Task: estimate the HSE06 result for an O-vacancy–2H complex near the interface of an Al₂O₃ overlayer on GaN(0001) (0.8 Å into the amorphous Al2O3 from interface 1, the Ga face, (0001), of GaN against Al2O3) (remark: one site in one model; this method missed its lab check).
Answer: a_iso (1H, atom with the most spin, q = +1) 565.1 MHz